First-principles data

rev-vdW-DF2 run on Zr2V2Se7Te (space group Pm), on the lattice of Hf2Zr2Se7Te finished: magnetic moment = 0.19 μB per atom
DFT-r2SCAN run on Tl3AgAu2Ca3 (space group P-62m) finished: formation energy = -0.55 eV atom⁻¹
DFT-r2SCAN run on VTa2HfC3 (space group R3m), -1% biaxial strain in the (0001) plane finished: density of states within about 0.2 eV of the Fermi energy = 0.683 states/eV per atom, strain energy E_s = 3.562 meV/atom, average of the two in-plane principal stresses (tension taken as positive) = -4.870 GPa
DFT-r2SCAN run on ZnK2Cl2Br2 (space group I4/mmm), on the lattice of K2CdCl2Br2 finished: average electron effective mass = 0.50 mₑ